Computed values

We ran r²SCAN on GdRh$_{5}$ intermetallic (space group P6/mmm) and found that its reflectance at 450 nm is 64 %, its reflectance at 550 nm is 65 %, its reflectance at 633 nm is 68 % and its reflectance at 650 nm is 69 %.
We ran r²SCAN on Y2Pt9Zn (space group P4/mmm) and found that its reflectance at 450 nm is 66 %, its reflectance at 550 nm is 59 %, its reflectance at 633 nm is 52 % and its reflectance at 650 nm is 51 %.
When Sc$_{2}$Pd$_{2}$Al$_{3}$ intermetallic (space group C2/m) is calculated with r²SCAN, the reflectance at 450 nm is 48 %, the reflectance at 550 nm is 51 %, the reflectance at 633 nm is 57 % and the reflectance at 650 nm is 58 %.
When La2Zn4GeSi3 (space group P-4m2) is calculated with r²SCAN, the reflectance at 450 nm is 58 %, the reflectance at 550 nm is 58 %, the reflectance at 633 nm is 59 % and the reflectance at 650 nm is 59 %.
When CoNi$_{2}$Pt intermetallic (space group I$\bar{4}$m2) is calculated with r²SCAN, the reflectance at 450 nm is 67 %, the reflectance at 550 nm is 68 %, the reflectance at 633 nm is 67 % and the reflectance at 650 nm is 67 %.
We ran r²SCAN on La$_{3}$MgZn$_{4}$ intermetallic (space group R$\bar{3}$m) and found that its reflectance at 450 nm is 61 %, its reflectance at 550 nm is 67 %, its reflectance at 633 nm is 65 % and its reflectance at 650 nm is 64 %.
We ran r²SCAN on Chevrel-phase Mo$_{6}$S$_{8}$Sr and found that its reflectance at 450 nm is 40 %, its reflectance at 550 nm is 46 %, its reflectance at 633 nm is 40 % and its reflectance at 650 nm is 40 %.
When TiV$_{4}$Cr intermetallic (space group P4/mmm) is calculated with r²SCAN, the reflectance at 450 nm is 53 %, the reflectance at 550 nm is 52 %, the reflectance at 633 nm is 53 % and the reflectance at 650 nm is 54 %.
When AsBa$_{4}$ClI$_{2}$ (space group P2/m) is calculated with r2SCAN+rVV10, the reflectance at 450 nm is 14 %, the reflectance at 550 nm is 12 %, the reflectance at 633 nm is 4 % and the reflectance at 650 nm is 3 %.
When BaPd$_{2}$GaSn intermetallic (space group P4/nmm) is calculated with r²SCAN, the reflectance at 450 nm is 42 %, the reflectance at 550 nm is 62 %, the reflectance at 633 nm is 66 % and the reflectance at 650 nm is 67 %.
When Ba$_{2}$BiO$_{6}$Te (space group Fm$\bar{3}$m) is calculated with r²SCAN, the reflectance at 450 nm is 19 %, the reflectance at 550 nm is 23 %, the reflectance at 633 nm is 15 % and the reflectance at 650 nm is 14 %.
We ran r²SCAN on Ba2ZnGa3Ge4 (space group P-4m2) and found that its reflectance at 450 nm is 59 %, its reflectance at 550 nm is 55 %, its reflectance at 633 nm is 54 % and its reflectance at 650 nm is 54 %.